Simulation summary

ordered AgBr₀.₅I₀.₅ (P6₃mc), 2D sheet, N = 2 layers by PBE0@PBE -> computed smallest direct gap 3.049 eV
CuGeAsS (R3m), (11-20) surface, 9.6 Å film by optB86b-vdW -> computed smallest direct gap 0.313 eV
Cs₂PbF₂Cl₂ (I4/mmm) by N12-SX -> computed smallest direct gap 4.625 eV, harmonic average of the effective mass of holes over crystal directions 0.761 m_e
Mg-Zr-Ir-In compound MgZrIrIn (F4̄3m) by HSE12s -> computed smallest direct gap 1.763 eV
Ca2RuH6 (Fm-3m), (111) surface, 4.1 Å film by GW (G0W0@r2SCAN) (remark: doubtful) -> computed smallest direct gap 4.399 eV
rubidium bismuth bromide RbBi₂Br₇ (P1̄), (110)-oriented surface, 12.7 Å thick by DFT-LDA -> computed smallest direct gap 2.185 eV
pyrite-type GeN₂, (001)-oriented surface, 7.0 Å thick by GGA-PBEsol -> computed smallest direct gap 1.460 eV
Hg₃S₂Se (Cc), (010)-oriented surface, 19.0 Å thick by HSE -> computed smallest direct gap 0.789 eV
strontium aluminum oxide Sr₃Al₂O₆ (I4/mmm), (101)-oriented surface, 7.4 Å thick by TASK (remark: doubtful) -> computed smallest direct gap 4.764 eV [measured: bulk Sr3Al2O6 (Pa-3): band gap 6.3 eV]
Zn₂GaPN₄ (I4̄), (100)-oriented surface, 4.5 Å thick by HSEsol -> computed smallest direct gap 2.152 eV
barium molybdenum oxide BaMoO₄ (P2₁/m), (001)-oriented surface, 22.4 Å thick by HSE -> computed smallest direct gap 5.688 eV [measured: bulk BaMoO4 (scheelite, I41/a): optical gap 4.47 eV (powder, ball-milled 30 min at 850 rpm, crystallite size 27 nm, UV-Vis absorption)]
ZrSnS3Se (Cm), sheet, 2 layers by r2SCAN+D3(BJ) -> computed smallest direct gap 1.078 eV